DFT results

- α-cristobalite SiO2(101) with 4.9 NH2 per nm², etch step (*O)3Si(NH2) + HF(g) + H2O(g) → (*O)3SiF + H2O(g) + NH3(g) (HF replacing NH2, with H2O as the proton's relay), 1.63 nm² cell: transition-state theory on r2SCAN+rVV10 (remark: this method missed its lab check on barriers; the surface is metastable, as it has a lower form) log10(k/s⁻¹) for barrier crossing from the adsorbed state at 25 °C -1.2, log10(k/s⁻¹) for barrier crossing from the adsorbed state at 250 °C 4.4, log10(k/s⁻¹) for barrier crossing from the adsorbed state at 600 °C 7.3